Relaxed structures from a DFT study of these cases:
- the reaction Al(PEt3)* + PEt3(g) → Al(PEt3)2* at the added Al atom (originally bonded to 5 F) on α-AlF3(01-12) with one added AlF3 unit
- the reaction Al(PEt3)2* + 3 F* → AlF3(PEt3)2(g) at the added Al atom (originally bonded to 5 F) on α-AlF3(01-12) with one added AlF3 unit
- the reaction Al* + 3 F* → AlF3(g) at the added Al atom (originally bonded to 5 F) on α-AlF3(01-12) with one added AlF3 unit
- the reaction Al* + 3 F* + 2 PEt3(g) → AlF3(PEt3)2(g) at the added Al atom (originally bonded to 5 F) on α-AlF3(01-12) with one added AlF3 unit
- the etch reaction AlF3(s) + 2 PEt3(g) → AlF3(PEt3)2(g) of bulk AlF3 (R-3c)
- the added Al atom (originally bonded to 5 F) carrying 1 PEt3 on α-AlF3(01-12) with one added AlF3 unit
- the added Al atom (originally bonded to 5 F) carrying 2 PEt3 on α-AlF3(01-12) with one added AlF3 unit

They can include metastable forms and reference structures, such as a clean host or a free molecule. Learned potentials proposed many of the starting structures, and made any amorphous part.

A slab (Al49C12F147H30P2), relaxed in r2SCAN+rVV10 with the first 56 atoms held:
240
Lattice="13.872 0 0 0.5614 13.8607 0 0 0 32.5" pbc="T T F"
F 6.68 0.451 6
F 13.616 0.451 6.001
F 3.353 3.916 6
F 10.285 3.914 6.001
F 6.958 7.379 6.001
F 13.898 7.383 6
F 3.633 10.847 6
F 10.57 10.849 6.001
F 1.965 0.369 7.363
F 8.901 0.369 7.363
F 3.991 1.794 7.396
F 10.927 1.794 7.397
F 5.574 3.834 7.363
F 12.509 3.834 7.362
F 0.663 5.26 7.395
F 7.6 5.259 7.396
F 2.246 7.3 7.363
F 9.181 7.299 7.362
F 4.272 8.725 7.396
F 11.207 8.725 7.395
F 5.854 10.765 7.363
F 12.791 10.765 7.363
F 0.944 12.19 7.396
F 7.88 12.19 7.396
Al 0.153 0.141 7.579
Al 7.089 0.141 7.579
Al 3.762 3.606 7.579
Al 10.697 3.606 7.58
Al 0.434 7.072 7.579
Al 7.37 7.071 7.579
Al 4.042 10.536 7.579
Al 10.978 10.537 7.579
Al 3.605 0.18 7.966
Al 10.541 0.18 7.967
Al 0.277 3.646 7.966
Al 7.214 3.645 7.967
Al 3.886 7.111 7.966
Al 10.822 7.111 7.965
Al 0.559 10.576 7.966
Al 7.494 10.576 7.966
F 6.93 1.913 8.076
F 13.866 1.913 8.076
F 2.002 3.298 8.083
F 8.938 3.297 8.086
F 3.603 5.378 8.076
F 10.539 5.378 8.075
F 5.611 6.763 8.085
F 12.546 6.763 8.082
F 7.211 8.843 8.075
F 14.147 8.843 8.077
F 2.283 10.227 8.084
F 9.219 10.228 8.083
F 3.883 12.308 8.076
F 10.819 12.308 8.077
F 5.891 13.693 8.084
F 12.827 13.693 8.084
F 11.077 3.344 9.42
F 0.812 6.804 9.417
F 7.75 6.807 9.424
F 4.423 10.251 9.416
F 11.351 10.271 9.425
F 8.039 13.729 9.416
F 4.13 3.355 9.451
F 1.07 13.756 9.462
F 3.287 0.62 9.6
F 10.246 0.607 9.619
F 6.903 4.076 9.613
F 13.845 4.061 9.614
F 3.572 7.523 9.62
F 10.503 7.538 9.614
F 7.179 11 9.615
F 14.115 10.988 9.616
F 5.469 0.597 10.841
F 4.569 12.393 10.826
F 0.669 2.012 10.94
F 7.616 2.017 10.873
F 2.138 4.063 10.915
F 9.066 4.076 10.865
F 4.277 5.478 10.931
F 11.206 5.493 10.882
F 5.735 7.527 10.875
F 12.666 7.541 10.877
F 0.945 8.939 10.871
F 7.88 8.952 10.888
F 2.411 10.979 10.878
F 9.342 10.997 10.884
F 11.491 12.414 10.889
F 12.399 0.603 10.951
Al 7.214 0.281 11.127
Al 10.815 3.748 11.134
Al 0.549 7.208 11.13
Al 7.485 7.208 11.135
Al 4.16 10.668 11.126
Al 11.098 10.678 11.14
Al 0.283 0.268 11.232
Al 3.886 3.731 11.203
Al 3.752 0.263 11.301
Al 0.414 3.748 11.344
Al 7.357 3.746 11.344
Al 10.955 7.219 11.35
Al 7.629 10.682 11.349
Al 10.683 0.288 11.36
Al 4.02 7.207 11.355
Al 0.695 10.665 11.354
F 3.508 2.012 11.619
F 10.416 2.055 11.613
F 5.619 3.404 11.612
F 12.525 3.435 11.605
F 7.105 5.512 11.619
F 14.023 5.521 11.587
F 2.266 6.894 11.622
F 9.2 6.897 11.62
F 3.779 8.974 11.616
F 10.7 8.98 11.617
F 12.808 10.341 11.616
F 5.877 10.354 11.617
F 7.38 12.445 11.615
F 14.316 12.409 11.621
F 2.585 13.774 11.591
F 9.483 13.818 11.602
F 6.906 0.746 12.873
F 3.634 4.163 12.95
F 10.501 4.226 12.87
F 7.168 7.686 12.873
F 14.107 7.666 12.874
F 3.854 11.144 12.872
F 10.781 11.137 12.882
F 0.049 0.651 12.97
F 4.791 13.755 12.985
F 11.009 0.013 13.08
F 7.778 3.47 13.058
F 0.778 3.562 13.051
F 4.42 6.979 13.082
F 11.336 6.957 13.079
F 1.081 10.338 13.067
F 8.009 10.421 13.08
F 4.332 2.08 14.218
F 2.217 0.674 14.253
F 1.243 12.465 14.318
F 11.201 2.17 14.423
F 5.775 4.136 14.37
F 12.64 4.185 14.448
F 7.893 5.63 14.396
F 2.397 7.597 14.437
F 9.324 7.602 14.44
F 11.461 9.087 14.443
F 12.93 11.028 14.443
F 5.995 11.06 14.429
F 8.145 12.555 14.445
Al 7.316 0.439 14.522
F 9.05 0.655 14.468
Al 10.911 3.899 14.514
F 0.937 5.637 14.491
Al 0.647 7.368 14.518
Al 7.584 7.359 14.512
F 4.551 9.089 14.475
Al 4.254 10.834 14.518
Al 11.188 10.83 14.531
Al 3.901 0.405 14.707
Al 4.04 3.813 14.668
Al 0.458 0.362 14.754
Al 10.846 0.407 14.918
Al 0.54 3.848 14.869
Al 7.493 3.88 14.883
Al 4.154 7.319 14.904
Al 11.087 7.341 14.917
Al 0.837 10.819 14.899
Al 7.761 10.805 14.914
F 12.576 0.043 15.035
F 0.156 2.124 14.981
F 2.315 3.506 15.015
F 5.673 0.1 15.094
F 7.162 2.08 15.135
F 9.287 3.564 15.095
F 3.837 5.544 15.104
F 10.751 5.548 15.134
F 5.968 7.022 15.121
F 12.887 7.045 15.106
F 0.528 9.001 15.144
F 7.44 9.004 15.131
F 2.655 10.501 15.132
F 9.553 10.494 15.11
F 4.142 12.507 15.138
F 11.038 12.459 15.154
F 0.951 0.168 16.359
F 3.685 0.954 16.388
F 4.353 3.322 16.391
F 10.56 0.824 16.513
F 0.32 4.197 16.504
F 7.251 4.315 16.481
F 3.888 7.684 16.525
F 10.808 7.732 16.517
F 0.567 11.168 16.512
F 7.45 11.193 16.51
H 5.089 5.499 17.408
H 2.162 5.336 17.464
H 2.775 12.759 17.456
Al 3.97 2.162 17.743
H 5.308 12.908 17.879
H 4.687 11.279 18.129
H 0.44 1.67 18.168
F 5.447 1.676 18.338
H 14.246 13.113 18.272
H 6.064 4.626 18.545
C 5.205 5.297 18.473
C 2.3 5.409 18.546
C 4.641 12.306 18.496
C 3.199 12.804 18.459
H 2.588 6.441 18.762
H 6.333 7.085 18.838
H 14.061 5.646 18.899
P 2.446 0.678 19.004
P 3.724 4.343 18.958
H 12.541 0.272 19.133
C 0.655 1.087 19.065
H 0.733 3.994 19.057
H 4.611 7.299 19.089
H 2.553 12.188 19.089
C 14.128 13.761 19.139
C 5.436 6.601 19.228
C 1.009 5.028 19.262
H 5.052 12.3 19.508
H 0.531 1.755 19.925
H 14.269 13.168 20.044
H 1.089 5.169 20.341
H 5.589 6.443 20.297
H 4.103 0.471 20.705
C 3.028 0.668 20.744
C 3.786 4.289 20.785
H 5.223 2.651 20.85
H 2.92 1.688 21.119
H 2.896 3.762 21.135
H 5.94 4.236 21.064
H 3.696 5.317 21.15
C 5.064 3.631 21.301
H 2.992 12.518 21.332
C 2.886 13.547 21.676
H 1.822 13.767 21.758
H 5.024 3.51 22.384
H 3.316 13.607 22.677

A slab (Al49C12F147H30P2), relaxed in r2SCAN+rVV10 with the first 56 atoms held:
240
Lattice="13.872 0 0 0.5614 13.8607 0 0 0 32.5" pbc="T T F"
F 6.68 0.451 6
F 13.616 0.451 6.001
F 3.353 3.916 6
F 10.285 3.914 6.001
F 6.958 7.379 6.001
F 13.898 7.383 6
F 3.633 10.847 6
F 10.57 10.849 6.001
F 1.965 0.369 7.363
F 8.901 0.369 7.363
F 3.991 1.794 7.396
F 10.927 1.794 7.397
F 5.574 3.834 7.363
F 12.509 3.834 7.362
F 0.663 5.26 7.395
F 7.6 5.259 7.396
F 2.246 7.3 7.363
F 9.181 7.299 7.362
F 4.272 8.725 7.396
F 11.207 8.725 7.395
F 5.854 10.765 7.363
F 12.791 10.765 7.363
F 0.944 12.19 7.396
F 7.88 12.19 7.396
Al 0.153 0.141 7.579
Al 7.089 0.141 7.579
Al 3.762 3.606 7.579
Al 10.697 3.606 7.58
Al 0.434 7.072 7.579
Al 7.37 7.071 7.579
Al 4.042 10.536 7.579
Al 10.978 10.537 7.579
Al 3.605 0.18 7.966
Al 10.541 0.18 7.967
Al 0.277 3.646 7.966
Al 7.214 3.645 7.967
Al 3.886 7.111 7.966
Al 10.822 7.111 7.965
Al 0.559 10.576 7.966
Al 7.494 10.576 7.966
F 6.93 1.913 8.076
F 13.866 1.913 8.076
F 2.002 3.298 8.083
F 8.938 3.297 8.086
F 3.603 5.378 8.076
F 10.539 5.378 8.075
F 5.611 6.763 8.085
F 12.546 6.763 8.082
F 7.211 8.843 8.075
F 14.147 8.843 8.077
F 2.283 10.227 8.084
F 9.219 10.228 8.083
F 3.883 12.308 8.076
F 10.819 12.308 8.077
F 5.891 13.693 8.084
F 12.827 13.693 8.084
F 11.077 3.344 9.419
F 0.813 6.804 9.417
F 7.75 6.808 9.423
F 4.424 10.25 9.415
F 11.352 10.271 9.425
F 8.039 13.729 9.415
F 4.13 3.356 9.452
F 1.069 13.757 9.464
F 3.283 0.622 9.598
F 10.246 0.606 9.619
F 6.899 4.076 9.613
F 13.844 4.062 9.614
F 3.573 7.522 9.62
F 10.503 7.539 9.614
F 7.18 11.001 9.615
F 14.115 10.989 9.616
F 5.468 0.596 10.837
F 4.568 12.393 10.822
F 0.667 2.012 10.94
F 7.613 2.017 10.871
F 2.138 4.064 10.913
F 9.064 4.075 10.859
F 4.277 5.478 10.934
F 11.206 5.493 10.881
F 5.736 7.527 10.877
F 12.667 7.54 10.877
F 0.947 8.94 10.87
F 7.881 8.952 10.888
F 2.412 10.979 10.877
F 9.343 10.997 10.886
F 11.491 12.414 10.89
F 12.398 0.603 10.953
Al 7.212 0.281 11.127
Al 10.813 3.748 11.133
Al 0.55 7.208 11.13
Al 7.486 7.208 11.135
Al 4.161 10.668 11.124
Al 11.099 10.677 11.141
Al 0.281 0.269 11.239
Al 3.884 3.732 11.206
Al 3.75 0.264 11.295
Al 0.413 3.747 11.342
Al 7.355 3.746 11.342
Al 10.956 7.219 11.35
Al 7.629 10.683 11.35
Al 10.682 0.288 11.36
Al 4.021 7.206 11.356
Al 0.695 10.666 11.355
F 3.507 2.012 11.618
F 10.415 2.055 11.613
F 5.617 3.406 11.614
F 12.523 3.437 11.605
F 7.106 5.512 11.618
F 14.025 5.521 11.589
F 2.267 6.895 11.623
F 9.201 6.897 11.62
F 3.78 8.974 11.616
F 10.701 8.979 11.617
F 12.809 10.34 11.616
F 5.877 10.355 11.616
F 7.379 12.445 11.615
F 14.316 12.409 11.623
F 2.585 13.775 11.592
F 9.482 13.818 11.602
F 6.901 0.746 12.872
F 10.489 4.227 12.865
F 7.171 7.688 12.874
F 14.11 7.672 12.871
F 3.857 11.142 12.87
F 10.784 11.135 12.883
F 0.047 0.65 12.979
F 0.79 3.551 13.046
F 3.627 4.163 12.956
F 4.788 13.755 12.977
F 11.012 0.012 13.079
F 7.776 3.467 13.056
F 4.422 6.977 13.083
F 11.338 6.956 13.08
F 1.084 10.343 13.068
F 8.009 10.424 13.081
F 4.319 2.082 14.217
F 2.209 0.675 14.256
F 1.24 12.469 14.334
F 11.199 2.171 14.422
F 5.771 4.13 14.369
F 12.638 4.185 14.398
F 7.892 5.629 14.388
F 2.402 7.594 14.448
F 9.329 7.597 14.446
F 11.466 9.086 14.446
F 12.932 11.03 14.447
F 5.996 11.058 14.437
Al 7.313 0.441 14.522
F 9.046 0.657 14.451
Al 10.91 3.9 14.506
F 0.941 5.638 14.461
Al 0.651 7.367 14.514
Al 7.589 7.358 14.511
F 4.556 9.087 14.472
Al 4.256 10.831 14.515
Al 11.191 10.829 14.532
F 8.142 12.556 14.452
Al 3.895 0.402 14.694
Al 4.034 3.813 14.677
Al 0.454 0.367 14.773
Al 10.839 0.409 14.916
Al 0.53 3.859 14.854
Al 7.492 3.88 14.878
Al 4.163 7.317 14.904
Al 11.094 7.337 14.919
Al 0.839 10.819 14.904
Al 7.765 10.804 14.916
F 12.571 0.053 15.047
F 0.158 2.132 14.991
F 2.306 3.523 15.038
F 5.668 0.103 15.086
F 7.162 2.081 15.137
F 9.286 3.568 15.092
F 3.847 5.545 15.114
F 10.76 5.544 15.136
F 5.974 7.022 15.121
F 12.894 7.041 15.104
F 0.531 8.999 15.14
F 7.444 9.003 15.13
F 2.658 10.497 15.131
F 9.556 10.492 15.11
F 4.137 12.507 15.122
F 11.036 12.46 15.151
F 0.95 0.176 16.381
F 3.676 0.943 16.375
F 4.362 3.312 16.398
F 10.532 0.828 16.505
F 0.251 4.244 16.475
F 7.246 4.323 16.475
F 3.901 7.688 16.527
F 10.821 7.726 16.521
F 0.573 11.155 16.518
F 7.457 11.188 16.514
H 2.858 12.689 17.44
H 5.499 5.192 17.636
H 2.936 5.846 17.569
H 5.418 12.765 17.629
Al 4.079 2.092 17.735
H 1.72 4.639 17.934
H 4.801 11.132 17.879
F 5.59 1.565 18.192
H 0.615 2.602 18.167
C 4.802 12.148 18.283
C 2.481 5.276 18.386
C 3.373 12.667 18.402
H 0.396 0.166 18.508
C 5.381 5.136 18.719
H 1.066 6.814 18.879
H 4.701 7.189 18.878
P 3.836 4.21 19.01
P 2.672 0.507 19.054
H 6.205 4.501 19.053
H 2.769 12.027 19.053
C 0.43 2.215 19.17
H 6.422 6.965 19.155
H 5.311 12.1 19.248
C 0.875 0.762 19.286
H 13.229 2.295 19.349
C 5.438 6.53 19.336
C 1.83 6.226 19.388
H 2.545 6.92 19.829
H 0.933 2.864 19.893
H 1.334 5.684 20.195
H 0.601 0.333 20.254
H 5.278 6.517 20.417
H 4.486 0.412 20.607
C 3.401 0.422 20.739
C 3.687 4.108 20.831
H 5.294 2.635 20.982
H 2.81 3.497 21.06
H 3.16 1.365 21.236
H 3.472 5.107 21.215
H 3.831 12.153 21.16
H 5.765 4.264 21.436
C 4.95 3.542 21.48
C 3.512 13.101 21.592
H 2.427 13.068 21.706
H 4.769 3.307 22.53
H 3.946 13.173 22.59

A slab (Al49C12F147H30P2), relaxed in r2SCAN+rVV10 with the first 56 atoms held:
240
Lattice="13.872 0 0 0.5614 13.8607 0 0 0 32.5" pbc="T T F"
F 6.68 0.451 6
F 13.616 0.451 6.001
F 3.353 3.916 6
F 10.285 3.914 6.001
F 6.958 7.379 6.001
F 13.898 7.383 6
F 3.633 10.847 6
F 10.57 10.849 6.001
F 1.965 0.369 7.363
F 8.901 0.369 7.363
F 3.991 1.794 7.396
F 10.927 1.794 7.397
F 5.574 3.834 7.363
F 12.509 3.834 7.362
F 0.663 5.26 7.395
F 7.6 5.259 7.396
F 2.246 7.3 7.363
F 9.181 7.299 7.362
F 4.272 8.725 7.396
F 11.207 8.725 7.395
F 5.854 10.765 7.363
F 12.791 10.765 7.363
F 0.944 12.19 7.396
F 7.88 12.19 7.396
Al 0.153 0.141 7.579
Al 7.089 0.141 7.579
Al 3.762 3.606 7.579
Al 10.697 3.606 7.58
Al 0.434 7.072 7.579
Al 7.37 7.071 7.579
Al 4.042 10.536 7.579
Al 10.978 10.537 7.579
Al 3.605 0.18 7.966
Al 10.541 0.18 7.967
Al 0.277 3.646 7.966
Al 7.214 3.645 7.967
Al 3.886 7.111 7.966
Al 10.822 7.111 7.965
Al 0.559 10.576 7.966
Al 7.494 10.576 7.966
F 6.93 1.913 8.076
F 13.866 1.913 8.076
F 2.002 3.298 8.083
F 8.938 3.297 8.086
F 3.603 5.378 8.076
F 10.539 5.378 8.075
F 5.611 6.763 8.085
F 12.546 6.763 8.082
F 7.211 8.843 8.075
F 14.147 8.843 8.077
F 2.283 10.227 8.084
F 9.219 10.228 8.083
F 3.883 12.308 8.076
F 10.819 12.308 8.077
F 5.891 13.693 8.084
F 12.827 13.693 8.084
F 11.077 3.344 9.42
F 0.812 6.801 9.416
F 7.75 6.807 9.423
F 4.424 10.254 9.417
F 11.351 10.27 9.424
F 8.038 13.731 9.417
F 4.129 3.355 9.452
F 1.072 13.756 9.459
F 3.293 0.616 9.604
F 10.246 0.607 9.619
F 6.904 4.076 9.614
F 13.849 4.059 9.617
F 3.57 7.526 9.618
F 10.501 7.538 9.613
F 7.178 11 9.615
F 14.113 10.99 9.614
F 5.471 0.599 10.848
F 4.572 12.395 10.833
F 12.4 0.601 10.948
F 0.672 2.012 10.937
F 7.618 2.018 10.876
F 2.139 4.062 10.927
F 9.068 4.077 10.87
F 4.276 5.479 10.927
F 11.206 5.492 10.881
F 5.735 7.528 10.87
F 12.665 7.538 10.873
F 0.942 8.936 10.863
F 7.879 8.952 10.887
F 2.411 10.979 10.875
F 9.34 10.996 10.883
F 11.49 12.413 10.887
Al 7.214 0.281 11.13
Al 10.817 3.747 11.133
Al 0.548 7.206 11.128
Al 7.484 7.209 11.134
Al 4.16 10.671 11.127
Al 11.097 10.677 11.139
Al 0.285 0.267 11.225
Al 3.888 3.732 11.203
Al 3.756 0.264 11.313
Al 7.358 3.747 11.344
Al 4.019 7.209 11.35
Al 10.954 7.219 11.348
Al 0.694 10.663 11.35
Al 7.627 10.682 11.35
Al 10.682 0.287 11.358
Al 0.414 3.745 11.35
F 3.51 2.014 11.624
F 10.417 2.054 11.613
F 5.621 3.406 11.613
F 12.525 3.431 11.604
F 7.104 5.512 11.618
F 14.024 5.518 11.589
F 2.265 6.894 11.619
F 9.199 6.896 11.618
F 3.777 8.976 11.614
F 10.699 8.979 11.615
F 12.806 10.341 11.611
F 5.876 10.354 11.618
F 7.381 12.445 11.616
F 14.317 12.409 11.617
F 2.586 13.774 11.593
F 9.483 13.818 11.603
F 6.91 0.747 12.878
F 3.643 4.165 12.95
F 10.517 4.226 12.872
F 7.166 7.685 12.872
F 14.1 7.658 12.87
F 10.776 11.137 12.88
F 3.853 11.153 12.872
F 0.049 0.666 12.961
F 4.794 13.767 13.001
F 11.006 0.007 13.079
F 7.779 3.474 13.059
F 0.759 3.556 13.066
F 4.426 6.98 13.072
F 11.334 6.958 13.077
F 1.084 10.316 13.055
F 8.005 10.419 13.081
F 2.225 0.686 14.239
F 4.341 2.089 14.244
F 1.24 12.45 14.259
F 11.205 2.163 14.406
F 5.78 4.145 14.384
F 7.892 5.632 14.405
F 2.392 7.595 14.408
F 9.321 7.603 14.436
F 11.459 9.086 14.449
F 12.93 11.023 14.413
F 5.992 11.065 14.436
F 8.137 12.554 14.44
Al 7.313 0.437 14.528
F 9.051 0.646 14.49
Al 10.915 3.892 14.516
F 12.646 4.167 14.509
F 0.932 5.632 14.51
Al 0.643 7.363 14.515
Al 7.58 7.361 14.512
F 4.548 9.098 14.455
Al 4.251 10.845 14.52
Al 11.19 10.829 14.527
Al 0.47 0.342 14.723
Al 3.898 0.416 14.742
Al 4.044 3.825 14.667
Al 10.855 0.403 14.915
Al 0.549 3.837 14.895
Al 7.501 3.879 14.882
Al 4.147 7.332 14.886
Al 11.082 7.338 14.915
Al 0.835 10.816 14.88
Al 7.76 10.806 14.915
F 12.588 0.041 15.023
F 0.182 2.104 15.02
F 2.322 3.503 15.008
F 5.673 0.108 15.116
F 7.164 2.082 15.132
F 9.294 3.554 15.091
F 10.747 5.545 15.124
F 3.831 5.556 15.094
F 5.962 7.029 15.118
F 12.882 7.042 15.103
F 0.528 8.995 15.139
F 7.438 9.006 15.133
F 2.651 10.505 15.124
F 9.553 10.498 15.107
F 4.14 12.515 15.153
F 11.049 12.457 15.159
F 0.994 0.062 16.303
F 3.664 0.98 16.425
F 4.335 3.358 16.403
F 10.596 0.837 16.512
F 0.374 4.19 16.541
F 7.28 4.299 16.487
F 3.866 7.709 16.5
F 10.803 7.719 16.518
F 0.547 11.17 16.485
F 7.457 11.197 16.511
H 5.069 5.587 17.28
H 2.09 5.421 17.549
H 0.054 1.104 17.759
Al 3.854 2.264 17.758
H 2.331 12.89 17.892
H 4.827 13.017 18.176
C 5.252 5.413 18.34
H 6.095 4.723 18.377
F 5.239 1.699 18.489
H 0.306 2.661 18.496
H 6.418 7.203 18.531
C 2.365 5.616 18.589
H 2.722 6.647 18.636
C 0.316 1.587 18.699
C 2.761 13.159 18.856
P 2.058 1.115 18.989
P 3.783 4.516 18.956
C 5.571 6.732 19.033
H 4.74 7.434 18.977
H 4.21 11.565 18.963
C 4.198 12.656 18.989
H 0.312 5.997 19.127
H 12.19 1.509 19.469
H 0.832 4.366 19.506
C 1.155 5.409 19.492
H 2.117 12.726 19.626
C 13.19 1.217 19.791
H 4.67 12.971 19.922
H 13.169 0.141 19.97
H 5.849 6.595 20.079
H 1.361 5.715 20.518
H 13.399 1.722 20.736
C 2.411 1.495 20.758
H 3.477 1.72 20.834
H 5.37 2.868 20.832
C 3.999 4.567 20.775
H 6.167 4.427 20.867
H 1.878 2.426 20.97
H 3.99 5.62 21.072
C 5.291 3.885 21.222
H 3.131 4.105 21.243
H 3.182 13.379 21.642
H 0.982 0.158 21.733
C 2.035 0.426 21.783
H 5.343 3.843 22.311
H 2.239 0.796 22.789

A slab (Al49C12F147H30P2), relaxed in r2SCAN+rVV10 with the first 56 atoms held:
240
Lattice="13.872 0 0 0.5614 13.8607 0 0 0 32.5" pbc="T T F"
F 6.68 0.451 6
F 13.616 0.451 6.001
F 3.353 3.916 6
F 10.285 3.914 6.001
F 6.958 7.379 6.001
F 13.898 7.383 6
F 3.633 10.847 6
F 10.57 10.849 6.001
F 1.965 0.369 7.363
F 8.901 0.369 7.363
F 3.991 1.794 7.396
F 10.927 1.794 7.397
F 5.574 3.834 7.363
F 12.509 3.834 7.362
F 0.663 5.26 7.395
F 7.6 5.259 7.396
F 2.246 7.3 7.363
F 9.181 7.299 7.362
F 4.272 8.725 7.396
F 11.207 8.725 7.395
F 5.854 10.765 7.363
F 12.791 10.765 7.363
F 0.944 12.19 7.396
F 7.88 12.19 7.396
Al 0.153 0.141 7.579
Al 7.089 0.141 7.579
Al 3.762 3.606 7.579
Al 10.697 3.606 7.58
Al 0.434 7.072 7.579
Al 7.37 7.071 7.579
Al 4.042 10.536 7.579
Al 10.978 10.537 7.579
Al 3.605 0.18 7.966
Al 10.541 0.18 7.967
Al 0.277 3.646 7.966
Al 7.214 3.645 7.967
Al 3.886 7.111 7.966
Al 10.822 7.111 7.965
Al 0.559 10.576 7.966
Al 7.494 10.576 7.966
F 6.93 1.913 8.076
F 13.866 1.913 8.076
F 2.002 3.298 8.083
F 8.938 3.297 8.086
F 3.603 5.378 8.076
F 10.539 5.378 8.075
F 5.611 6.763 8.085
F 12.546 6.763 8.082
F 7.211 8.843 8.075
F 14.147 8.843 8.077
F 2.283 10.227 8.084
F 9.219 10.228 8.083
F 3.883 12.308 8.076
F 10.819 12.308 8.077
F 5.891 13.693 8.084
F 12.827 13.693 8.084
F 4.143 3.343 9.429
F 11.073 3.341 9.423
F 0.812 6.8 9.419
F 7.747 6.808 9.426
F 4.424 10.26 9.419
F 11.35 10.269 9.422
F 8.041 13.733 9.416
F 1.073 13.756 9.461
F 3.284 0.624 9.6
F 10.244 0.605 9.62
F 6.901 4.072 9.616
F 13.845 4.052 9.62
F 3.576 7.53 9.617
F 10.505 7.533 9.615
F 7.181 10.999 9.616
F 14.115 10.992 9.614
F 5.468 0.605 10.833
F 4.568 12.405 10.847
F 12.398 0.599 10.94
F 0.671 2.008 10.943
F 7.61 2.022 10.882
F 2.138 4.062 10.886
F 9.062 4.067 10.88
F 4.28 5.481 10.895
F 11.206 5.483 10.883
F 5.738 7.529 10.884
F 12.668 7.529 10.877
F 0.946 8.937 10.864
F 7.882 8.95 10.894
F 2.413 10.983 10.873
F 9.34 10.993 10.883
F 11.489 12.41 10.887
Al 7.212 0.282 11.126
Al 10.818 3.741 11.139
Al 0.551 7.204 11.135
Al 7.488 7.21 11.142
Al 4.16 10.671 11.132
Al 11.097 10.672 11.138
Al 0.279 0.267 11.23
Al 3.883 3.74 11.15
Al 3.75 0.278 11.303
Al 0.697 10.663 11.349
Al 10.684 0.281 11.36
Al 0.419 3.741 11.361
Al 7.352 3.749 11.352
Al 4.022 7.21 11.354
Al 10.958 7.211 11.351
Al 7.628 10.681 11.354
F 3.508 2.036 11.615
F 10.422 2.046 11.618
F 5.604 3.419 11.616
F 12.529 3.428 11.614
F 7.102 5.512 11.622
F 14.032 5.511 11.599
F 2.27 6.886 11.614
F 9.203 6.889 11.615
F 3.777 8.973 11.614
F 10.703 8.973 11.614
F 12.809 10.339 11.607
F 5.878 10.355 11.613
F 7.379 12.447 11.613
F 14.319 12.411 11.621
F 2.582 13.788 11.599
F 9.484 13.819 11.607
F 6.899 0.755 12.867
F 3.606 4.201 12.897
F 10.49 4.208 12.871
F 7.181 7.674 12.885
F 14.113 7.669 12.871
F 3.865 11.137 12.872
F 10.773 11.132 12.873
F 13.887 0.663 12.973
F 4.794 13.848 12.993
F 11.037 0.004 13.081
F 0.829 3.523 13.065
F 7.723 3.482 13.085
F 4.416 6.949 13.076
F 11.339 6.94 13.075
F 1.095 10.338 13.054
F 7.995 10.417 13.085
F 2.189 0.688 14.217
F 1.225 12.474 14.315
F 9.049 0.633 14.434
F 11.206 2.148 14.448
F 4.295 2.154 14.396
F 12.655 4.139 14.359
F 0.953 5.626 14.419
F 7.866 5.615 14.446
F 2.4 7.587 14.423
F 9.329 7.566 14.433
F 4.54 9.084 14.418
F 11.468 9.069 14.43
F 12.933 11.017 14.371
F 8.13 12.548 14.424
Al 7.31 0.424 14.51
Al 10.932 3.885 14.509
F 5.734 4.111 14.505
Al 0.653 7.353 14.52
Al 7.587 7.356 14.532
Al 4.242 10.822 14.532
Al 11.198 10.809 14.514
F 5.993 11.033 14.488
Al 3.98 3.893 14.563
Al 0.462 0.367 14.732
Al 3.871 0.399 14.74
Al 10.84 0.388 14.912
Al 0.541 3.864 14.908
Al 7.509 3.866 14.926
Al 4.154 7.345 14.912
Al 11.098 7.322 14.919
Al 0.83 10.805 14.882
Al 7.767 10.8 14.931
F 0.214 2.115 15.049
F 5.66 0.117 15.078
F 12.594 0.071 15.095
F 2.35 3.567 15.103
F 9.301 3.552 15.083
F 10.783 5.524 15.138
F 3.846 5.551 15.13
F 5.961 7.035 15.109
F 12.894 7.025 15.096
F 0.524 8.992 15.131
F 2.633 10.492 15.124
F 9.565 10.489 15.093
F 11.065 12.442 15.143
F 4.117 12.5 15.051
F 7.181 2.059 15.152
F 7.464 9 15.154
F 1.02 0.061 16.366
F 3.538 0.828 16.372
F 10.499 0.779 16.506
F 7.298 4.247 16.539
F 0.181 4.346 16.464
F 3.885 7.745 16.508
F 10.802 7.73 16.507
F 0.471 11.175 16.471
F 7.522 11.234 16.524
H 5.177 3.226 17.052
H 3.426 3.552 17.343
H 5.827 1.01 17.402
F 1.773 2.151 17.648
H 12.616 0.848 17.673
C 4.442 3.688 17.72
Al 2.238 0.504 17.766
H 4.678 4.752 17.761
F 3.372 12.755 17.862
H 6.145 13.352 18.223
C 5.777 0.554 18.394
H 13.688 12.125 18.426
H 13.255 2.223 18.535
H 7.92 0.351 18.572
C 12.832 1.225 18.676
H 10.818 1.903 19.024
C 7.089 0.774 19.139
P 4.253 1.257 19.147
C 4.541 3.07 19.119
H 2.048 11.289 19.161
P 0.322 0.182 19.309
H 7.301 1.835 19.281
C 14.057 12.36 19.428
C 11.552 1.254 19.503
H 11.1 0.264 19.578
H 5.515 3.288 19.567
H 3.781 3.518 19.765
H 0.742 10.317 19.848
C 1.205 11.305 19.852
H 7.086 0.293 20.118
H 13.2 12.381 20.107
H 1.665 2.51 20.425
H 11.724 1.628 20.514
H 3.989 12.734 20.619
H 5.74 12.658 20.679
C 4.38 0.808 20.918
H 13.873 2.822 20.869
H 1.584 11.49 20.86
C 0.57 0.731 21.041
C 0.877 2.225 21.125
C 4.869 13.154 21.11
H 5.303 1.219 21.338
H 1.396 0.14 21.448
H 3.551 1.305 21.43
H 13.555 0.479 21.629
H 1.189 2.505 22.133
H 4.83 12.898 22.17
